a scheelite-type YVO4(112) slab was studied in r²SCAN+rVV10, where its surface energy equals 1.23 J/m². Within r2SCAN, a monoclinic Pd5Se4(10-2) slab (P2_1/c, No. 14) is found to have a surface energy of 0.55 J/m². Within r2SCAN, the (010) surface of AgCd2AlS4 (Cm) is found to have a surface energy of 0.36 J/m². Within r2SCAN, a cubic Ni2TiO4(100) slab (Fd-3m, No. 227) is found to have a surface energy of 1.49 J/m². a monoclinic Hg2Zn2TeSe3(101) slab (C2, No. 5) was studied in r²SCAN+rVV10, where its surface energy equals 0.38 J/m². Within r2SCAN, an orthorhombic PrSn2(170) slab (Cmmm, No. 65) (remark: perhaps lowered by a distortion) is found to have a surface energy of 0.57 J/m². Within r2SCAN, the (131) surface of SrMg4Ga2 (Cmmm) is found to have a surface energy of 0.75 J/m². a monoclinic Cu3HgTe2(001) slab (C2/m, No. 12) was studied in r²SCAN+rVV10, where its surface energy equals 0.27 J/m². Within r2SCAN, an orthorhombic MnV2O5(110) slab (Cmcm, No. 63) is found to have a surface energy of 0.84 J/m². an orthorhombic Ba3IrO5(121) slab (Immm, No. 71) was studied in r2SCAN, where its surface energy equals 0.84 J/m². The (101) surface of CoSn2 (I4/mcm) was studied in r2SCAN, where its surface energy equals 0.72 J/m². a rhombohedral Ta4Nb4Ru(11-20) slab (R3, No. 146) was studied in r²SCAN+rVV10, where its surface energy equals 3.03 J/m². The (111) surface of Ca2ScTaO6 (P21/c) was studied in r2SCAN, where its surface energy equals 1.41 J/m². Within r2SCAN, a tetragonal Ru2Si3(113) slab (P-4c2, No. 116) (remark: may be polar) is found to have a surface energy of 2.11 J/m². Within r2SCAN, a trigonal CaAs2O6(11-22) slab (P-31m, No. 162) is found to have a surface energy of 0.95 J/m². a monoclinic Pd4Au3(31-1) slab (C2/m, No. 12) was studied in r2SCAN, where its surface energy equals 1.30 J/m².